{"formula": "gas-phase reaction Al(N(CH3)2)2(Me-amd) → AlH(N(CH3)2)(Me-amd) + CH3NCH2", "case": "Me-amd: N,N'-dimethylacetamidinate", "xc": "r²SCAN-D4//PBE0-D3(BJ)", "remark": "the same calculation in ωB97M-V missed its lab check on main-group barriers", "activation enthalpy at 298 K (one step) [kJ/mol]": 194.7}
{"formula": "the gas-phase reaction ZrCl4 + HF → ZrFCl3 + HCl", "xc": "PBE0-D3(BJ)", "remark": "not checked against measurements; the reactants first form a complex; the barrier from the reactants' complex may be much higher", "single-step enthalpy barrier at 298 K from separated reactants [kJ/mol]": -2.7, "activation entropy ΔS‡ at 298 K and 1 bar, elementary step, referenced to the isolated reactants [J/(mol K)]": -127}
{"formula": "gas-phase reaction SiMe2(OMe)2 + HF → SiMe2F(OMe) + MeOH", "xc": "r²SCAN-D4//PBE0-D3(BJ)", "remark": "not checked against measurements; the barrier from the reactants' complex may be much higher", "single-step enthalpy barrier at 298 K from separated reactants [kJ/mol]": 43.9}
{"formula": "gas-phase reaction SiH3(OEt) → SiH2 + EtOH", "xc": "CCSD(T)//PBE0-D3(BJ)", "remark": "not checked against measurements", "enthalpy of activation at 298 K (one step) [kJ/mol]": 319.4}
{"formula": "gas-phase reaction Hf(CH3)2Cp2 + cyclo[NHSiH2NHSiH2] → Hf(NHSiH2NHSiH2CH3)(CH3)Cp2", "case": "second reactant: a molecular model of a silazane ring of two Si; surface modeled: silicon nitride", "xc": "ωB97M-V//ωB97X-D3(BJ)", "remark": "not checked against measurements; a structure keeps a stray imaginary mode", "enthalpic barrier at 298 K from infinitely separated reactants along the singlet reaction path [kJ/mol]": 47.2}
{"formula": "the gas-phase reaction SiMe3(iPr) → SiHMe3 + propene", "xc": "CCSD(T)//PBE0-D3(BJ)", "remark": "not checked against measurements", "enthalpy of activation at 298 K (one step) [kJ/mol]": 378.1}
{"formula": "gas-phase abstraction from MoO2F2 by SiH3 to form MoO2F and SiH3F", "xc": "CCSD(T)//ωB97X-D3(BJ)", "remark": "the same calculation in ωB97M-V missed its lab check on activation energies; a far lower saddle may exist; its basis overbinds saddles with such heavy atoms, so the barrier is probably too low", "enthalpy of activation at 298 K (doublet pathway, from separated reactants) [kJ/mol]": -9.0}
{"formula": "gas-phase protolysis Ni(CH2CHCH2)Cp + HI → NiCpI + CH3CHCH2", "xc": "PW6B95-D3(BJ)//ωB97X-D3(BJ)", "remark": "the same calculation in ωB97M-V missed its lab check on activation energies", "enthalpic barrier at 298 K from infinitely separated reactants along the triplet reaction path [kJ/mol]": 57.5}
{"formula": "gas-phase reaction CH3CH2SH + cyclo[OSiH2OSiH2] → CH3CH2SSiH2OSiH2OH", "case": "second reactant: a molecular model of a siloxane ring of two Si; surface modeled: silica", "xc": "ωB97M-V//ωB97X-D3(BJ)", "remark": "not checked against measurements", "enthalpic barrier at 298 K from infinitely separated reactants along the singlet reaction path [kJ/mol]": 81.8}
{"formula": "SiHCl3 + Al(C2H5)3 → SiHCl2CH2CH3 + Al(C2H5)2Cl (gas-phase ligand exchange)", "xc": "PW6B95-D3(BJ)//ωB97X-D3(BJ)", "remark": "not checked against measurements", "enthalpic barrier at 298 K from infinitely separated reactants along the singlet reaction path [kJ/mol]": 38.8}
{"formula": "addition reaction MoO2I2 + HI → MoO(OH)I3 in the gas phase", "xc": "CCSD(T)//ωB97X-D3(BJ)", "remark": "not checked against measurements; part of the path wasn't followed, so the barrier may be higher; its basis overbinds saddles with such heavy atoms, so the barrier is probably too low", "enthalpic barrier at 298 K from infinitely separated reactants along the singlet reaction path [kJ/mol]": 57.4}
{"formula": "the gas-phase reaction Al(tBu)3 + NH3 → Al(tBu)2(NH2) + isobutane", "xc": "ωB97M-V//PBE0-D3(BJ)", "remark": "not checked against measurements; the barrier from the reactants' complex may be much higher", "single-step enthalpy barrier at 298 K from separated reactants [kJ/mol]": 6.5, "apparent Gibbs free energy barrier of the single step at 298 K and 1 bar, relative to infinitely separated reactants [kJ/mol]": 54, "apparent Gibbs free energy barrier of the single step at 500 K and 1 bar, relative to infinitely separated reactants [kJ/mol]": 85, "apparent Gibbs free energy barrier of the single step at 700 K and 1 bar, relative to infinitely separated reactants [kJ/mol]": 116}
{"formula": "gas-phase abstraction Ru(cymene)(chd) + H → Ru(cyclo[C(CH(CH2)(CH3))CHCHC(CH3)CHCH])(chd) + H2", "case": "chd: 1,3-cyclohexadiene, cymene: p-cymene", "xc": "PW6B95-D3(BJ)//ωB97X-D3(BJ)", "remark": "the same calculation in ωB97M-V missed its lab check on activation energies", "enthalpy of activation at 298 K (doublet pathway, from separated reactants) [kJ/mol]": 30.3}
{"formula": "gas-phase reaction HF + Si(OH)(OSiH3)3 → H2O + SiF(OSiH3)3", "case": "second reactant: a molecular model of a lone silanol; surface modeled: silica", "xc": "r²SCAN-D4//ωB97X-D3(BJ)", "remark": "not checked against measurements", "enthalpic barrier at 298 K from infinitely separated reactants along the singlet reaction path [kJ/mol]": 51.7}
{"formula": "gas-phase reaction Zr(NEt2)4 + H2S → Zr(NEt2)3(SH) + HNEt2", "xc": "ωB97M(2)//PBE0-D3(BJ)", "remark": "not checked against measurements; the barrier from the reactants' complex may be much higher", "single-step enthalpy barrier at 298 K from separated reactants [kJ/mol]": 3.8}
{"formula": "gas-phase reaction Al(CH3CH(CH2)CH3)2Cp → Al(CH3CH(CH2)CH3)(CH3)Cp + CH3CHCH2", "xc": "ωB97M-V//PBE0-D3(BJ)", "remark": "this method missed its lab check on main-group barriers; a bond opens before this saddle, over an unknown barrier", "activation enthalpy at 298 K (one step) [kJ/mol]": 181.2}
{"formula": "gas-phase reaction V(NEtMe)4 + NH3 → V(NH2)(NEtMe)3 + HNEtMe", "xc": "PBE0-D3(BJ)", "remark": "not checked against measurements; the barrier from the reactants' complex may be much higher", "single-step enthalpy barrier at 298 K from separated reactants [kJ/mol]": 62.0, "activation entropy ΔS‡ at 298 K and 1 bar, elementary step, referenced to the isolated reactants [J/(mol K)]": -190}
{"formula": "gas-phase reaction AsI3 + H2O → AsI2(OH) + HI", "xc": "r²SCAN-D4//PBE0-D3(BJ)", "remark": "not checked against measurements; the barrier from the reactants' complex may be much higher", "single-step enthalpy barrier at 298 K from separated reactants [kJ/mol]": 59.1}
{"formula": "the gas-phase silylation SiCl(CH3)3 + Si2H6 → CH3SiCl(CH3)SiH3 + SiH3CH3", "xc": "ωB97M-V//ωB97X-D3(BJ)", "remark": "not checked against measurements", "enthalpic barrier at 298 K from infinitely separated reactants along the singlet reaction path [kJ/mol]": 333.1}
{"formula": "gas-phase silylation Ni(acac)2 + Si2H6 → Ni(SiH3)(acac) + SiH3OC(CH3)(CHC(CH3)(O))", "case": "acac: acetylacetonate", "xc": "PBE0-D3(BJ)//ωB97X-D3(BJ)", "remark": "not checked against measurements; the saddle lies below the separated products; a ground state's spin is unsure", "enthalpic barrier at 298 K from infinitely separated reactants along the triplet reaction path [kJ/mol]": 87.2}
{"formula": "the gas-phase reaction Ru(EtCp)2 + HF → Ru(EtCp)F + EtCpH", "xc": "ωB97M(2)//PBE0-D3(BJ)", "remark": "not checked against measurements; the saddle lies below the separated products; the barrier from the reactants' complex may be much higher", "single-step enthalpy barrier at 298 K from separated reactants [kJ/mol]": 185.0}
{"formula": "gas-phase abstraction from TaF5 by SiCl3 to form TaF4 and SiCl3F", "xc": "PBE0-D3(BJ)//ωB97X-D3(BJ)", "remark": "the same calculation in ωB97M-V missed its lab check on activation energies; a lower saddle may exist; strong spin-orbit coupling is left out", "enthalpy of activation at 298 K (doublet pathway, from separated reactants) [kJ/mol]": 11.2}
{"formula": "gas-phase reaction HF + Si(NH2)3 → H + SiF(NH2)3", "case": "second reactant: a molecular model of a K centre, which is a threefold Si with an unpaired electron; surface modeled: silicon nitride", "xc": "r²SCAN-D4//ωB97X-D3(BJ)", "remark": "not checked against measurements", "enthalpy of activation at 298 K (doublet pathway, from separated reactants) [kJ/mol]": 14.9}
{"formula": "the gas-phase reaction MoOF4 + SiH3NHSiH3 → Mo(N(SiH3)2)(OH)F4", "case": "second reactant: a molecular model of an imide bridge; surface modeled: silicon nitride", "xc": "PBE0-D3(BJ)//ωB97X-D3(BJ)", "remark": "not checked against measurements", "enthalpic barrier at 298 K from infinitely separated reactants along the singlet reaction path [kJ/mol]": 137.2}